rhombohedral Lu$_2$Ir$_2$Te [R-3m, No. 166]
functional: r2SCAN
total magnetic moment per atom: 0.00 μB/atom

In3TaSe2 [P-6m2]
functional: r2SCAN+rVV10
total magnetic moment per atom: 0.00 μB/atom

orthorhombic ScCoSb [Pnma, No. 62]
functional: r2SCAN
total magnetic moment per atom: 0.33 μB/atom

orthorhombic CdZnAs$_4$ [F222, No. 22]
functional: r2SCAN+rVV10
total magnetic moment per atom: 0.00 μB/atom

monoclinic NaAlTi$_3$O$_8$ [Cm, No. 8]
functional: r2SCAN
total magnetic moment per atom: 0.00 μB/atom

orthorhombic Ca$_2$NbO$_3$N [Pca2$_1$, No. 29]
functional: r2SCAN+rVV10
total magnetic moment per atom: 0.00 μB/atom

NBrO3 [C2]
functional: r2SCAN+D4
total magnetic moment per atom: 0.00 μB/atom

rhombohedral YZn$_3$P$_3$ [R3m, No. 160]
functional: r2SCAN
total magnetic moment per atom: 0.00 μB/atom

cubic U$_3$Fe$_3$Sb$_4$ [I-43d, No. 220]
functional: r2SCAN+rVV10
total magnetic moment per atom: 0.00 μB/atom

cubic LiRhIn$_2$ [Fm-3m, No. 225]
functional: r2SCAN+rVV10
total magnetic moment per atom: 0.00 μB/atom

orthorhombic Ga$_5$P$_3$Se$_2$S [Pmm2, No. 25]
functional: HSE06
total magnetic moment per atom: 0.00 μB/atom

monoclinic K$_2$Dy$_3$O(BO$_3$)$_3$ [Cm, No. 8]
functional: PBEsol
remark: 4f moments left out
total magnetic moment per atom: 0.00 μB/atom

trigonal Cu$_2$ZrCl$_6$ [P-3, No. 147]
functional: r2SCAN+D4
total magnetic moment per atom: 0.00 μB/atom

layered lithium cobalt oxide [R-3m, No. 166]
functional: r2SCAN
total magnetic moment per atom: 0.00 μB/atom

IrY3I3 [P2_1/m]
functional: r2SCAN+rVV10
total magnetic moment per atom: 0.00 μB/atom

orthorhombic CaAuIn$_2$ [Cmcm, No. 63]
functional: r2SCAN
total magnetic moment per atom: 0.00 μB/atom

tetragonal LiCaFeAs$_2$ [P4/nmm, No. 129]
functional: PBEsol
remark: the magnetic order is undecided
total magnetic moment per atom: 0.00 μB/atom

Na2Ti4O9 [C2/m]
functional: r2SCAN
total magnetic moment per atom: 0.00 μB/atom

tetragonal NaPdGe [P4/nmm, No. 129]
functional: r2SCAN
total magnetic moment per atom: 0.00 μB/atom

orthorhombic CaCuO$_2$ [Cmcm, No. 63]
functional: rev-vdW-DF2
total magnetic moment per atom: 0.00 μB/atom

CdSi(BO3)2 [R-3]
functional: r2SCAN
total magnetic moment per atom: 0.00 μB/atom

RbAg2PS4 [I-42m]
functional: r2SCAN+rVV10
total magnetic moment per atom: 0.00 μB/atom

tetragonal La$_2$Pd$_2$Pb [P4/mbm, No. 127]
functional: r2SCAN
total magnetic moment per atom: 0.00 μB/atom

monoclinic NaIn(CO$_3$)$_2$ [P2/c, No. 13]
functional: HSE06
total magnetic moment per atom: 0.00 μB/atom